Calculated properties

Task: estimate the HSE result for Tl2GaTiBr6 (P-1).
Answer: maximum absolute local magnetic moment on Ti (atomic-sphere integration) 0.87 μ_B

Task: estimate the HSE result for Be3Mn4Ge3O12Se (P-43n).
Answer: maximum absolute local magnetic moment on Mn (atomic-sphere integration) 4.11 μ_B

Task: estimate the HSE result for V₂AtCl₅ (Pm, No. 6).
Answer: maximum absolute local magnetic moment on V (atomic-sphere integration) 1.73 μ_B

Task: estimate the HSE result for Sr2NiNbO6 (I4/m).
Answer: maximum absolute local magnetic moment on Ni (atomic-sphere integration) 0.91 μ_B

Task: estimate the HSE result for Rb₃MnO₄ (C2, No. 5).
Answer: maximum absolute local magnetic moment on Mn (atomic-sphere integration) 1.58 μ_B

Task: estimate the HSE result for ordered Cs₀.₅Rb₀.₅VBr₄ (R3̄, No. 148).
Answer: maximum absolute local magnetic moment on V (atomic-sphere integration) 1.75 μ_B

Task: estimate the HSE result for Rb₄KHg₃F₁₂ (Im3̄m, No. 229).
Answer: maximum absolute local magnetic moment on Hg (atomic-sphere integration) 0.12 μ_B

Task: estimate the HSE result for C6H12K2MnN8O16 (P-1).
Answer: maximum absolute local magnetic moment on Mn (atomic-sphere integration) 4.26 μ_B